Task: estimate the DFT (LDA) result for TiAg2Sb (P4/mmm).
Answer: energy of formation -0.14 eV per atom

Task: estimate the DFT-PBEsol result for Mn2AlGe (I4mm) (remark: without LO-TO splitting).
Answer: top optical phonon 433 cm⁻¹

Task: estimate the DFT-PBEsol result for FrKF2 (R-3m).
Answer: elastic constant C33 41.99 GPa, elastic constant C44 16.24 GPa, Poisson's ratio (Hill average) 0.289, longitudinal speed of sound in a polycrystal 2.905 km/s, transverse speed of sound in a polycrystal 1.582 km/s and elastic Debye temperature 184.1 K

Task: estimate the PBEsol+D3 result for CaAu2AgZn2 (P-3m1).
Answer: energy of formation -0.48 eV per atom